Relaxed structures from a DFT study of these cases:
- a parallel bilayer of GaSe in AbbA BccB stacking; at -4% biaxial strain, sites lettered from the bottom, anions in capitals
- a parallel bilayer of GaSe midway between AbbA BccB and AbbA CaaC stacking; at -4% biaxial strain, sites lettered from the bottom, anions in capitals
- a parallel bilayer of GaSe in AbbA AbbA stacking; at -4% biaxial strain, sites lettered from the bottom, anions in capitals
- a parallel bilayer of GaSe sliding from AbbA BccB to AbbA CaaC stacking; at -4% biaxial strain, sites lettered from the bottom, anions in capitals
- a parallel bilayer of GaSe with its upper layer shifted 1/6 of the cell's long diagonal from AbbA AbbA stacking; at -4% biaxial strain, sites lettered from the bottom, anions in capitals
- a parallel bilayer of GaSe with its upper layer shifted 5/12 of the cell's long diagonal from AbbA AbbA stacking; at -4% biaxial strain, sites lettered from the bottom, anions in capitals

They can include metastable forms, forms that only their symmetry keeps from distorting, and reference structures, such as a clean host or a free molecule. Many lattices were held, and may come from another functional.

A free-standing sheet (2 Ga and 2 Se atoms), relaxed in r2SCAN+rVV10:
4
Lattice="3.1184 -1.8004 0 3.1184 1.8004 0 0 0 19" pbc="T T F"
Se 0 0 7.057
Ga 2.079 0 8.287
Ga 2.079 0 10.713
Se 0 0 11.943

A free-standing sheet (4 Ga and 4 Se atoms), relaxed in r2SCAN+rVV10:
8
Lattice="3.1184 -1.8004 0 3.1184 1.8004 0 0 0 27" pbc="T T F"
Se 0 0 6.644
Ga 2.079 0 7.875
Ga 2.079 0 10.301
Se 0 0 11.533
Se 0 0 15.467
Ga 2.079 0 16.699
Ga 2.079 0 19.125
Se 0 0 20.356

A free-standing sheet (4 Ga and 4 Se atoms), relaxed in r2SCAN+rVV10 with the layers' lateral shift held:
8
Lattice="3.1184 -1.8004 0 3.1184 1.8004 0 0 0 27" pbc="T T F"
Se 0.009 0 6.768
Ga 2.088 0 7.999
Ga 2.072 0 10.425
Se 6.226 0 11.657
Se 1.05 0 15.343
Ga 3.125 0 16.575
Ga 3.11 0 19.001
Se 1.031 0 20.232

A free-standing sheet (4 Ga and 4 Se atoms), relaxed in r2SCAN+rVV10:
8
Lattice="3.1184 -1.8004 0 3.1184 1.8004 0 0 0 27" pbc="T T F"
Se 0 0 6.926
Ga 2.079 0 8.157
Ga 2.079 0 10.583
Se 0 0 11.815
Se 2.079 0 15.185
Ga 4.158 0 16.416
Ga 4.158 0 18.843
Se 2.079 0 20.074

A free-standing sheet (4 Ga and 4 Se atoms), relaxed in r2SCAN+rVV10 with the layers' lateral shift held:
8
Lattice="3.1184 -1.8004 0 3.1184 1.8004 0 0 0 27" pbc="T T F"
Se 6.233 0 6.896
Ga 2.075 0 8.127
Ga 2.082 0 10.554
Se 0.004 0 11.785
Se 2.595 0 15.215
Ga 4.676 0 16.446
Ga 4.68 0 18.873
Se 2.601 0 20.104

A free-standing sheet (4 Ga and 4 Se atoms), relaxed in r2SCAN+rVV10 with the layers' lateral shift held:
8
Lattice="3.1184 -1.8004 0 3.1184 1.8004 0 0 0 27" pbc="T T F"
Se 6.236 0 6.879
Ga 2.078 0 8.11
Ga 2.08 0 10.537
Se 0 0 11.768
Se 3.119 0 15.232
Ga 5.199 0 16.463
Ga 5.197 0 18.89
Se 3.118 0 20.121

A free-standing sheet (2 Ga and 2 Se atoms), relaxed in r2SCAN+rVV10:
4
Lattice="3.0966 -1.8004 0 3.0966 1.8004 0 0 0 19" pbc="T T F"
Se 6.191 0 7.051
Ga 2.067 0 8.287
Ga 2.067 0 10.713
Se 6.191 0 11.949

A free-standing sheet (2 Ga and 2 Se atoms), relaxed in r2SCAN+rVV10:
4
Lattice="3.1403 -1.8004 0 3.1403 1.8004 0 0 0 19" pbc="T T F"
Se 0.002 0 7.062
Ga 2.091 0 8.287
Ga 2.091 0 10.713
Se 0.002 0 11.938

A free-standing sheet (2 Ga and 2 Se atoms), relaxed in rev-vdW-DF2:
4
Lattice="3.1449 -1.8157 0 3.1449 1.8157 0 0 0 19" pbc="T T F"
Se 0 0 7.029
Ga 2.097 0 8.279
Ga 2.097 0 10.721
Se 0 0 11.971

A free-standing sheet (4 Ga and 4 Se atoms), relaxed in rev-vdW-DF2:
8
Lattice="3.1449 -1.8157 0 3.1449 1.8157 0 0 0 28" pbc="T T F"
Se 0 0 7.126
Ga 2.097 0 8.377
Ga 2.097 0 10.82
Se 0 0 12.073
Se 0 0 15.927
Ga 2.097 0 17.18
Ga 2.097 0 19.623
Se 0 0 20.874

A free-standing sheet (4 Ga and 4 Se atoms), relaxed in rev-vdW-DF2 with the layers' lateral shift held:
8
Lattice="3.1449 -1.8157 0 3.1449 1.8157 0 0 0 28" pbc="T T F"
Se 0.011 0 7.252
Ga 2.108 0 8.503
Ga 2.087 0 10.946
Se 6.277 0 12.198
Se 1.06 0 15.802
Ga 3.153 0 17.054
Ga 3.135 0 19.497
Se 1.038 0 20.748

A free-standing sheet (4 Ga and 4 Se atoms), relaxed in rev-vdW-DF2:
8
Lattice="3.1449 -1.8157 0 3.1449 1.8157 0 0 0 28" pbc="T T F"
Se 0 0 7.408
Ga 2.097 0 8.659
Ga 2.097 0 11.102
Se 0 0 12.355
Se 2.097 0 15.645
Ga 4.193 0 16.897
Ga 4.193 0 19.341
Se 2.097 0 20.592

A free-standing sheet (4 Ga and 4 Se atoms), relaxed in rev-vdW-DF2 with the layers' lateral shift held:
8
Lattice="3.1449 -1.8157 0 3.1449 1.8157 0 0 0 28" pbc="T T F"
Se 6.284 0 7.389
Ga 2.091 0 8.639
Ga 2.102 0 11.083
Se 0.006 0 12.335
Se 2.616 0 15.665
Ga 4.715 0 16.917
Ga 4.721 0 19.361
Se 2.624 0 20.611

A free-standing sheet (4 Ga and 4 Se atoms), relaxed in rev-vdW-DF2 with the layers' lateral shift held:
8
Lattice="3.1449 -1.8157 0 3.1449 1.8157 0 0 0 28" pbc="T T F"
Se 6.288 0 7.36
Ga 2.094 0 8.611
Ga 2.099 0 11.055
Se 0.001 0 12.307
Se 3.146 0 15.693
Ga 5.244 0 16.945
Ga 5.239 0 19.389
Se 3.143 0 20.64

A free-standing sheet (2 Ga and 2 Se atoms), relaxed in rev-vdW-DF2:
4
Lattice="3.1229 -1.8157 0 3.1229 1.8157 0 0 0 19" pbc="T T F"
Se 6.243 0 7.023
Ga 2.084 0 8.279
Ga 2.084 0 10.721
Se 6.243 0 11.977

A free-standing sheet (2 Ga and 2 Se atoms), relaxed in rev-vdW-DF2:
4
Lattice="3.1669 -1.8157 0 3.1669 1.8157 0 0 0 19" pbc="T T F"
Se 0.002 0 7.034
Ga 2.109 0 8.278
Ga 2.109 0 10.722
Se 0.002 0 11.966

A free-standing sheet (2 Ga and 2 Se atoms), relaxed in optB86b-vdW:
4
Lattice="3.137 -1.8112 0 3.137 1.8112 0 0 0 19" pbc="T T F"
Se 0 0 7.028
Ga 2.091 0 8.281
Ga 2.091 0 10.719
Se 0 0 11.972

A free-standing sheet (4 Ga and 4 Se atoms), relaxed in optB86b-vdW:
8
Lattice="3.137 -1.8112 0 3.137 1.8112 0 0 0 28" pbc="T T F"
Se 0 0 7.128
Ga 2.091 0 8.382
Ga 2.091 0 10.821
Se 0 0 12.077
Se 0 0 15.923
Ga 2.091 0 17.179
Ga 2.091 0 19.618
Se 0 0 20.872

A free-standing sheet (4 Ga and 4 Se atoms), relaxed in optB86b-vdW with the layers' lateral shift held:
8
Lattice="3.137 -1.8112 0 3.137 1.8112 0 0 0 28" pbc="T T F"
Se 0.012 0 7.252
Ga 2.103 0 8.506
Ga 2.081 0 10.945
Se 6.261 0 12.2
Se 1.058 0 15.8
Ga 3.146 0 17.055
Ga 3.127 0 19.494
Se 1.035 0 20.748

A free-standing sheet (4 Ga and 4 Se atoms), relaxed in optB86b-vdW:
8
Lattice="3.137 -1.8112 0 3.137 1.8112 0 0 0 28" pbc="T T F"
Se 0 0 7.406
Ga 2.091 0 8.659
Ga 2.091 0 11.099
Se 0 0 12.355
Se 2.091 0 15.646
Ga 4.183 0 16.901
Ga 4.183 0 19.341
Se 2.091 0 20.594

A free-standing sheet (4 Ga and 4 Se atoms), relaxed in optB86b-vdW with the layers' lateral shift held:
8
Lattice="3.137 -1.8112 0 3.137 1.8112 0 0 0 28" pbc="T T F"
Se 6.268 0 7.388
Ga 2.085 0 8.642
Ga 2.097 0 11.081
Se 0.006 0 12.336
Se 2.61 0 15.664
Ga 4.703 0 16.919
Ga 4.709 0 19.358
Se 2.618 0 20.612

A free-standing sheet (4 Ga and 4 Se atoms), relaxed in optB86b-vdW with the layers' lateral shift held:
8
Lattice="3.137 -1.8112 0 3.137 1.8112 0 0 0 28" pbc="T T F"
Se 6.272 0 7.36
Ga 2.089 0 8.614
Ga 2.094 0 11.053
Se 0.001 0 12.309
Se 3.138 0 15.691
Ga 5.231 0 16.947
Ga 5.226 0 19.386
Se 3.135 0 20.64

A free-standing sheet (2 Ga and 2 Se atoms), relaxed in optB86b-vdW:
4
Lattice="3.1151 -1.8112 0 3.1151 1.8112 0 0 0 19" pbc="T T F"
Se 6.228 0 7.022
Ga 2.079 0 8.281
Ga 2.079 0 10.719
Se 6.228 0 11.978

A free-standing sheet (2 Ga and 2 Se atoms), relaxed in optB86b-vdW:
4
Lattice="3.159 -1.8112 0 3.159 1.8112 0 0 0 19" pbc="T T F"
Se 0.002 0 7.033
Ga 2.104 0 8.281
Ga 2.104 0 10.719
Se 0.002 0 11.967

A free-standing sheet (2 Ga and 2 Se atoms), relaxed in LDA:
4
Lattice="3.0815 -1.7791 0 3.0815 1.7791 0 0 0 19" pbc="T T F"
Se 0 0 7.065
Ga 2.054 0 8.302
Ga 2.054 0 10.698
Se 0 0 11.935

A free-standing sheet (4 Ga and 4 Se atoms), relaxed in LDA:
8
Lattice="3.0815 -1.7791 0 3.0815 1.7791 0 0 0 27" pbc="T T F"
Se 0 0 6.721
Ga 2.054 0 7.958
Ga 2.054 0 10.355
Se 0 0 11.594
Se 0 0 15.406
Ga 2.054 0 16.645
Ga 2.054 0 19.042
Se 0 0 20.279

A free-standing sheet (4 Ga and 4 Se atoms), relaxed in LDA with the layers' lateral shift held:
8
Lattice="3.0815 -1.7791 0 3.0815 1.7791 0 0 0 27" pbc="T T F"
Se 0.007 0 6.831
Ga 2.061 0 8.068
Ga 2.048 0 10.465
Se 6.155 0 11.705
Se 1.034 0 15.295
Ga 3.086 0 16.535
Ga 3.076 0 18.932
Se 1.021 0 20.169

A free-standing sheet (4 Ga and 4 Se atoms), relaxed in LDA:
8
Lattice="3.0815 -1.7791 0 3.0815 1.7791 0 0 0 27" pbc="T T F"
Se 0 0 7.029
Ga 2.054 0 8.266
Ga 2.054 0 10.664
Se 0 0 11.904
Se 2.054 0 15.097
Ga 4.109 0 16.336
Ga 4.109 0 18.734
Se 2.054 0 19.971

A free-standing sheet (4 Ga and 4 Se atoms), relaxed in LDA with the layers' lateral shift held:
8
Lattice="3.0815 -1.7791 0 3.0815 1.7791 0 0 0 27" pbc="T T F"
Se 6.158 0 7.003
Ga 2.049 0 8.24
Ga 2.059 0 10.637
Se 0.005 0 11.877
Se 2.565 0 15.123
Ga 4.621 0 16.363
Ga 4.624 0 18.76
Se 2.57 0 19.997

A free-standing sheet (4 Ga and 4 Se atoms), relaxed in LDA with the layers' lateral shift held:
8
Lattice="3.0815 -1.7791 0 3.0815 1.7791 0 0 0 27" pbc="T T F"
Se 6.161 0 6.967
Ga 2.052 0 8.204
Ga 2.057 0 10.603
Se 0.002 0 11.843
Se 3.083 0 15.157
Ga 5.139 0 16.397
Ga 5.134 0 18.796
Se 3.079 0 20.033

A free-standing sheet (2 Ga and 2 Se atoms), relaxed in LDA:
4
Lattice="3.0599 -1.7791 0 3.0599 1.7791 0 0 0 19" pbc="T T F"
Se 6.117 0 7.059
Ga 2.043 0 8.302
Ga 2.043 0 10.698
Se 6.117 0 11.941

A free-standing sheet (2 Ga and 2 Se atoms), relaxed in LDA:
4
Lattice="3.1031 -1.7791 0 3.1031 1.7791 0 0 0 19" pbc="T T F"
Se 0.003 0 7.071
Ga 2.066 0 8.301
Ga 2.066 0 10.699
Se 0.003 0 11.929

A free-standing sheet (4 Ga and 4 Se atoms), relaxed in r2SCAN+rVV10 with the layers' lateral shift held:
8
Lattice="3.1184 -1.8004 0 3.1184 1.8004 0 0 0 27" pbc="T T F"
Se 3.118 1.789 6.834
Ga 2.078 -0.011 8.065
Ga 2.08 0.009 10.491
Se 3.119 -1.788 11.723
Se 3.119 0.437 15.277
Ga 5.199 0.441 16.509
Ga 5.196 0.461 18.935
Se 3.118 0.461 20.166
